Computed values

Calculations on a Zn atom (bonded to 4 O at 1.86 to 2.18 Å) in amorphous InGaZnO$_4$ with a low mass density of 5.53 g cm⁻³ (undefected host, quenched structure no. 2) with r2SCAN with semicore states (remark: such values missed their lab check; a learned potential made the glass) yield a C_Q(⁶⁷Zn) of -38.6 MHz.